DFT results

BaLaCuO4 (I4mm, tetragonal), under biaxial strain of +3% in the (001) plane, other dimensions fixed by DFT-LDA => theoretical VBM–CBM gap 0.00 eV
Cs2Au2HfSe3S (P1, triclinic) by HSE06 hybrid DFT => theoretical VBM–CBM gap 1.88 eV
rock-salt titanium monocarbide, +1.5% uniaxial deformation along [001] by r2SCAN meta-GGA => (ρλ)_c 23.23 10⁻¹⁶ Ω m², energy relative to the unstrained structure 3.051 meV/atom, applied uniaxial stress (σ > 0 for tension) 6.441 GPa
InSnSb (F-43m), on the lattice of InSnBi by DFT (PBEsol) (remark: doubtful; without LO-TO splitting) => ω_max(Γ) 82 cm^-1